Formula & Case & Method & Remark & Transition-state energy relative to the adsorbed products [eV] \\
\hline
dimer-reconstructed Si(100)-(2×1) surface with each dimer atom capped by one F & etch step (*Ge)SiF3 + HF(g) → *GeH + SiF4(g) (HF breaking the last Si-Ge back bond; once the site has reacted with 2 F2; Ge in place of two of the site's Si neighbours), surface unit cell of 1.18 nm² & HSE06-D3(BJ)//r2SCAN+rVV10 & r2SCAN+rVV10 missed its lab check on barriers; a barrierless path may exist; a higher saddle may lie on the way; a lower path may exist; other bonds change too; the saddle covers only a later part of the step; the saddle covers only part of the step & 2.07 \\